Task: estimate the r2SCAN meta-GGA result for intermetallic VWMnCo9 (R3m).
Answer: μ<sub>0M</sub> 1.11 T and P(E<sub>F</sub>) -53 %

Q: What does r2SCAN meta-GGA give for neptunium hexaboride (NpB<sub>6</sub>) (No. 221)?
A: The Np-projected spin moment magnitude from a calculation with spin-orbit coupling is 3.61 Bohr magnetons.

Q: What does r2SCAN+rVV10 give for NiCoMnSe<sub>3</sub> (No. 11)?
A: The elastic stiffness C44 is 29.4 GPa, the elastic stiffness C55 is 24.0 GPa, the elastic stiffness C66 is 17.4 GPa, the elastic stiffness C15 is 3.5 GPa, the elastic stiffness C25 is 3.9 GPa and the elastic stiffness C35 is 21.6 GPa.

Q: What does r2SCAN meta-GGA give for LuPbH (No. 187)?
A: The unscreened free-carrier plasma energy ħω_p is 5.50 eV, the lowest principal unscreened plasma frequency is 2.56 eV, the lowest plasmon energy ħω_pl is 9.28 eV, the interband absorption onset energy is 1.14 eV, the solar absorptance α<sub>s</sub> (opaque) is 46 % and the light transmittance τ<sub>v</sub> of a 10 nm layer is 22 %.